Calculated properties

CAM-B3LYP gives Zn$_{2}$Ge$_{2}$P$_{2}$SbAs (space group P1, no. 1) an arithmetic mean of the Voigt and Reuss shear moduli of 50.37 GPa, a VRH-averaged elastic modulus E of 122.8 GPa, a highest Γ-point phonon frequency of the simulation cell of 385.0 cm^-1, a mixing enthalpy with respect to Cc ZnGePAs and Cc ZnGePSb of 11.96 meV atom⁻¹, a Poisson's ratio (Voigt–Reuss–Hill average) of 0.218 and a polycrystalline longitudinal elastic wave velocity v$_{l}$ of 5.349 km s⁻¹.
HISS gives BaPb$_{2}$V$_{6}$O$_{18}$ (space group C2, no. 5) a computed smallest direct gap of 4.767 eV.
r²SCAN gives ZnGaAlO$_{4}$ (space group I-4, no. 82) a mean atomic volume of 12.4 Å3/atom.
GGA-PBEsol predicts that WMoRu2 (space group Pmmm) (remark: without LO-TO splitting) has a highest Γ-point phonon frequency of 229 cm^-1.
GGA-PBEsol predicts that V$_{3}$CN$_{2}$ (space group Amm2, no. 38) (at the lattice parameters of Ta$_{3}$CN$_{2}$) has a total EPC strength λ of 0.399 and a 300 K electron mean free path of 3.959 nm.
optB88-vdW predicts that δ-Pd2Al3 (space group P-3m1) has a heat of formation of -0.79 eV/atom.
GGA-PBEsol gives CdAl$_{2}$SiN$_{4}$ (space group I-42m, no. 121) (at 10 gigapascals) (remark: without LO-TO splitting) a highest Γ-point phonon frequency of 879 cm^-1.
GGA-PBEsol predicts that K$_{2}$CuIrH$_{6}$ (space group P-3m1, no. 164) has an elastic tensor component C$_{33}$ of 167.5 GPa, an elastic tensor component C$_{44}$ of 2.98 GPa and a Poisson's ratio (Voigt–Reuss–Hill average) of 0.296.
HSEsol gives MgTiAgIn (space group P4mm, no. 99) an electronic density of states near the Fermi level (within about 0.2 eV) of 0.444 states/eV per atom and an average electron speed at the Fermi level of 5.793 10⁵ m/s.
GGA-PBEsol predicts that Ca$_{6}$HfSe$_{5}$S$_{3}$ (space group Fmm2, no. 42) has a static dielectric constant of 13.0.
PET-OMat-S (machine-learned potential) gives InAl$_{3}$AsSb$_{3}$ (space group R3m, no. 160) (remark: without LO-TO splitting) a highest Γ-point phonon frequency of 319 cm^-1.
LDA predicts that CsGaSbH (space group P3m1, no. 156) has a computed electronic band gap of 0.69 eV.
MACE-MPA-0 (machine-learned potential) gives Au$_{5}$Cu$_{4}$ (space group I4/mmm, no. 139) a heat of formation of -0.03 eV/atom.
HSE predicts that YRh2NiB (space group P4/mmm) has a computed electronic band gap of 0.00 eV.
HSE12 predicts that ScZr$_{3}$ (space group P4/mmm, no. 123) has a lowest optical phonon frequency at Γ (imaginary shown as negative) of 100.3 cm^-1.
LDA gives Ta$_{2}$W$_{3}$ (space group R-3m, no. 166) an electronic density of states near the Fermi level (within about 0.2 eV) of 0.473 states/eV per atom.
r²SCAN gives HP-Bi$_{2}$O$_{3}$ a lowest optical phonon frequency at Γ (imaginary shown as negative) of 18.38 cm^-1, an average electronic part of the relative permittivity of 6.385, a directionally averaged long-wavelength refractive index of 2.527 and an optical birefringence (extraordinary minus ordinary) of 0.038. As measured, Bi2O3 (P21/c) has a refractive index of 2.45 (at 589 nm).
GGA-PBEsol predicts that SnSi2Ge3 (space group I-4m2) has a bulk modulus B$_{0}$ of 70 GPa.
optB88-vdW predicts that D022 NbAl$_{3}$ ((110) plane strained biaxially by -1.6%) (remark: without LO-TO splitting) has a highest Γ-point phonon frequency of 361 cm^-1.
r²SCAN predicts that EuGe2-type BaSi$_{2}$ (at 4 gigapascals) has a ρ$_{ab}$ (phonon-limited, 300 K) of 21.48 μΩ·cm, a ρ$_{c}$ (phonon-limited, 300 K) of 42.23 μΩ·cm, a total EPC strength λ of 0.393 and a 300 K electron mean free path of 8.808 nm.
PET-OMAD-S (machine-learned potential) gives Li$_{2}$TeS$_{3}$ (space group Cc, no. 9) a bulk modulus B$_{0}$ of 33 GPa.
r²SCAN gives ZrNi$_{2}$Si$_{2}$ (space group I4/mmm, no. 139) an electronic density of states near the Fermi level (within about 0.2 eV) of 0.546 states/eV per atom, a direction-averaged Drude plasma frequency of 5.355 eV, an in-plane Drude plasma frequency of 4.673 eV, a free-carrier plasma energy in the c direction of 6.508 eV, a product of resistivity and electron mean free path, averaged over directions of 9.648 10⁻¹⁶ Ω m² and a (ρλ)_ab of 11.72 10⁻¹⁶ Ω m².
r2SCAN+D3(BJ) predicts that chalcopyrite LiInTe$_{2}$ (+2.4% biaxial (110) strain at constant perpendicular cell length) (remark: without LO-TO splitting) has a highest Γ-point phonon frequency of 304 cm^-1.
HSE predicts that Cu2CdGeS2Se2 (space group Fmm2) (-2.4% biaxial strain in the (001) plane) has a maximum distance from S to its first-shell neighbors of 2.544 Å and a relative change in the (001) interplanar spacing of 3.057 %.